First-principles data

crystal  symmetry  theory  result  measured
Te  P3221, No. 154  RS-DDH  theoretical band gap 1.27 eV  Te (hexagonal, P3121): band gap = 0.33 eV
TlMgZnBO3Br2  R3, No. 146  HSE06  density 4.009 g/cm³; mean distance to the nearest neighbour 1.967 Å; lattice constant a 4.977 Å; lattice constant c 29.70 Å; mean distance from the Tl site to its 6 nearest neighbours 3.372 Å  -